Formula & Space group & Case & Theory & Remark & Result \\
\hline
CoSi2 & Fm-3m & interstitial Ge & PBEsol + defect scattering theory & not checked against measurements & specific residual resistivity (dilute limit) 5.79 μΩ cm per at.% \\
ruthenium aluminide & Pm3̄m, #221 & point defect Rh_Ru & PBEsol + defect scattering theory & not checked against measurements & specific residual resistivity (dilute limit) 0.668 μΩ cm per at.% \\
tungsten & Im3̄m, #229 & point defect Nb_W & LAK + defect scattering theory & spin-orbit coupling would change it & specific residual resistivity (dilute limit) 0.396 μΩ cm per at.% \\
cobalt monosilicide & P2₁3, #198 & point defect Nb_Co & r2SCAN + defect scattering theory & not checked against measurements; only the initial slope, as a whole at.% may add far less; may not be converged with the cell's size; it's magnetic in only some functionals & specific residual resistivity (dilute limit) 1410 μΩ cm per at.% \\
nickel monoaluminide & Pm3̄m, #221 & point defect Hᵢ & r2SCAN + defect scattering theory & not checked against measurements & specific residual resistivity (dilute limit) 1.51 μΩ cm per at.% \\
tantalum & Im3̄m, #229 & point defect La_Ta & r2SCAN + defect scattering theory & - & specific residual resistivity (dilute limit) 4.24 μΩ cm per at.% \\
copper dialuminide & I4/mcm, #140 & point defect Cᵢ & r2SCAN + defect scattering theory & not checked against measurements & isotropic average of the dilute-limit defect resistivity per at.% 9.88 μΩ cm per at.%; dilute-limit defect resistivity per at.% for current along a 9.91 μΩ cm per at.%; out-of-plane (c-axis) residual resistivity per at.%, dilute limit 9.82 μΩ cm per at.% \\
intermetallic Ni₂Al₃ & P3̄m1, #164 & point defect V_Al, the 2d Al site & r2SCAN + defect scattering theory & not checked against measurements & isotropic average of the dilute-limit defect resistivity per at.% 16.3 μΩ cm per at.%; dilute-limit defect resistivity per at.% for current along a 10.7 μΩ cm per at.%; out-of-plane (c-axis) residual resistivity per at.%, dilute limit 27.4 μΩ cm per at.% \\